First-principles data

Q: What does DFT (r2SCAN) give for BaIn3Ta4O12 in No. 166?
A: The shear modulus is 90 GPa and the Young's modulus is 226 GPa.

Task: estimate the r2SCAN+rVV10 result for Cs7GeAs7S15 in No. 1.
Answer: shear modulus 5 GPa and Young's modulus 14 GPa

Task: estimate the DFT (r2SCAN) result for Bi7Cu8GeS16 in No. 6.
Answer: shear modulus 25 GPa and Young's modulus 65 GPa

Q: What does DFT (r2SCAN) give for Ba2IrO4 in No. 5?
A: The shear modulus is 35 GPa and the Young's modulus is 93 GPa.

Task: estimate the r2SCAN+rVV10 result for Hg2Cd2TeSe3 in No. 5.
Answer: shear modulus 13 GPa and Young's modulus 37 GPa

Task: estimate the DFT (r2SCAN) result for Y2Zn3N4 in No. 11.
Answer: shear modulus 75 GPa and Young's modulus 192 GPa

Q: What does DFT (r2SCAN) give for ThZnAsN in No. 166?
A: The shear modulus is 53 GPa and the Young's modulus is 136 GPa.

Q: What does DFT (r2SCAN) give for Ta3AsO10 in No. 1?
A: The shear modulus is 90 GPa and the Young's modulus is 224 GPa.

Q: What does DFT (r2SCAN) give for YZrRe4 in P63mc?
A: The shear modulus is 58 GPa and the Young's modulus is 162 GPa.

Task: estimate the DFT (r2SCAN) result for CaMg7Si8As16 in No. 1.
Answer: shear modulus 27 GPa and Young's modulus 71 GPa

Q: What does r2SCAN+rVV10 give for Nd4TeSe5 in No. 11?
A: The shear modulus is 37 GPa and the Young's modulus is 93 GPa.

Q: What does DFT (r2SCAN) give for Sr6Ga2O8(NH2)F in No. 5?
A: The shear modulus is 42 GPa and the Young's modulus is 107 GPa.

Q: What does DFT (r2SCAN) give for CsHf10RhZn3Bi4 in No. 99?
A: The shear modulus is 25 GPa and the Young's modulus is 64 GPa.

Task: estimate the r2SCAN+rVV10 result for Cu2ReCl6 in No. 14.
Answer: shear modulus 8 GPa and Young's modulus 21 GPa

Q: What does DFT (r2SCAN) give for TaRu4Al3 in Im-3m?
A: The shear modulus is 123 GPa and the Young's modulus is 315 GPa.

Q: What does r2SCAN+rVV10 give for cubic antiperovskite Sr3GeO in Pm-3m?
A: The shear modulus is 43 GPa and the Young's modulus is 102 GPa.